r2SCAN predicts that an O vacancy near the interface of amorphous Al2O3 on bixbyite In2O3(001) (2.4 Å into the bixbyite In2O3 from interface 1, at a site bonded to 4 In) (remark: one site in one model; shallow levels aren't counted) has a stable charge state across the band gap of bixbyite In₂O₃ of 2 e.